Q: What does r²SCAN give for an O vacancy near the interface between monoclinic HfO₂(001) and amorphous SiO₂, HfO₂ on top (0.6 Å into the amorphous SiO2 from interface 1) (remark: one site in one model; the same calculation in HSE06 missed its lab check)?
A: The Fermi level above the monoclinic HfO₂ VBM at which charge states +2 and 0 have equal formation energy is 3.35 eV.